alpha-KrF2 (I4/mmm), at 6 GPa by HSE06+D3 → lowest optical phonon frequency at Γ (imaginary shown as negative) 200.2 cm⁻¹
In₂AlN₂As (#156), lattice fixed to that of In₂AlN₂P by PET-OMat-S (machine-learned potential) → lowest optical phonon frequency at Γ (imaginary shown as negative) 18.51 cm⁻¹
Pd₃InC (#221) by SevenNet-l3i5 (machine-learned potential) → lowest optical phonon frequency at Γ (imaginary shown as negative) 25.35 cm⁻¹
BN (#187), +1.5% uniaxial strain parallel to [0001] by vdW-DF-cx → lowest optical phonon frequency at Γ (imaginary shown as negative) 65.65 cm⁻¹
CsNCO (R3m) by PBEsol → lowest optical phonon frequency at Γ (imaginary shown as negative) 90.44 cm⁻¹, average electronic part of the relative permittivity 2.145, direction-averaged n(0) 1.465, birefringence (n_e − n_o) 0.200
BaCuAlSi₂ (#119), +1.6% uniaxial strain parallel to [001] by PBEsol → lowest optical phonon frequency at Γ (imaginary shown as negative) 39.75 cm⁻¹
HfGeO₄ (#18) by PBEsol → lowest optical phonon frequency at Γ (imaginary shown as negative) 100.4 cm⁻¹, average electronic part of the relative permittivity 4.910, κ_l,avg (300 K) 5.227 W m⁻¹ K⁻¹, mean κ_lat of the monoisotopic crystal at T = 300 K 5.256 W m⁻¹ K⁻¹, direction-averaged n(0) 2.216
BiAsSe3 (R3m), at 2 GPa by rVV10 → lowest optical phonon frequency at Γ (imaginary shown as negative) 46.25 cm⁻¹
HgTe (F-43m), -1.5% biaxial strain in the (001) plane by MACE-MPA-0 (machine-learned potential) → lowest optical phonon frequency at Γ (imaginary shown as negative) 97.11 cm⁻¹
CuSO₄ (#82) by MACE-MPA-0 (machine-learned potential) (remark: doubtful: it relaxed to a cell whose proportions differ from the given one's by over 8%) → lowest optical phonon frequency at Γ (imaginary shown as negative) 94.58 cm⁻¹
SrMnGe (#129), -2% uniaxial strain parallel to [001] by PBEsol → lowest optical phonon frequency at Γ (imaginary shown as negative) 84.48 cm⁻¹
ZnCd₄S₂Se₃ (#160), (0001) biaxial strain, ε = +2% by HSE06 → lowest optical phonon frequency at Γ (imaginary shown as negative) 28.04 cm⁻¹